Compound & Symmetry & Functional & Remark & Polycrystalline longitudinal sound velocity [km/s] & Aggregate shear-wave velocity V_S [km/s] & θ_D from elastic constants [K] \\
\hline
As4 Mo1 Nb2 Ta1 & P1 & GGA-PBEsol & - & 5.844 & 3.287 & 425.4 \\
InAl2GaAs2Sb2 & Cm & PET-OMat-S (machine-learned potential) & - & 4.348 & 2.463 & 267.9 \\
As1 Li2 S2 Se2 Tl1 & Fmm2 & GGA-PBEsol & - & 3.074 & 1.645 & 193.0 \\
CaF2-type NiSi2 & - & MACE-MPA-0 (machine-learned potential) & - & 6.984 & 3.250 & 458.0 \\
Ba1 O8 Ru2 & C2/m & GGA-PBEsol & - & 3.055 & 1.523 & 201.1 \\
antiperovskite Ba3SnO & Pm-3m & DFT-LDA & - & 3.734 & 2.187 & 231.5 \\
Sr2MgBiP & Cmc21 & GGA-PBEsol & - & 3.778 & 2.199 & 232.9 \\
Ni3 Pt1 & R-3m & r²SCAN & - & 5.160 & 2.664 & 388.9 \\
Ir16 Ni1 Pt1 & C2/m & GGA-PBEsol & - & 5.463 & 3.124 & 429.3 \\
H1 N1 Sr2 & Fd-3m & r²SCAN & - & 4.806 & 2.928 & 356.2 \\
Al2SiGeO6 & P31m & GGA-PBEsol & - & 8.220 & 4.632 & 684.0 \\
Al2 Ir3 Rh1 W2 & I4mm & GGA-PBEsol & - & 5.640 & 3.254 & 446.6 \\
Mg1 S1 & F-43m & GGA-PBEsol & - & 6.321 & 2.973 & 352.6 \\
BaSrSi & F-43m & GGA-PBEsol & - & 3.393 & 1.841 & 181.4 \\
MoCo4 & C2/m & GGA-PBEsol & - & 6.423 & 3.480 & 518.6 \\
vacancy-ordered double perovskite Rb2ZrCl6 & Fm-3m & GGA-PBEsol & - & 2.676 & 1.489 & 161.3 \\
Ca6 Hf1 S3 Se5 & Fmm2 & GGA-PBEsol & - & 4.794 & 2.841 & 319.1 \\
As2 Co1 Cr1 & Pmn21 & GGA-PBEsol & - & 5.704 & 3.206 & 443.4 \\
MgHgZn2Se3S & Cm & GGA-PBEsol & - & 3.947 & 1.923 & 223.1 \\
Fe1 Ge1 Rh2 & I4/mmm & GGA-PBEsol & - & 5.558 & 2.655 & 376.5 \\
Al2 Hf6 N1 & Fm-3m & PET-OMat-S (machine-learned potential) & - & 4.279 & 2.220 & 279.1 \\
ordered Ta3.5Nb0.5N3 & C2/m & r²SCAN & - & 6.204 & 3.478 & 506.6 \\
Al1 As2 Hf1 Zr5 & Amm2 & GGA-PBEsol & - & 5.345 & 2.964 & 364.2 \\
MnRe5Cd2Ge4 & Cmmm & r²SCAN & not the ground state & 4.879 & 2.677 & 340.1 \\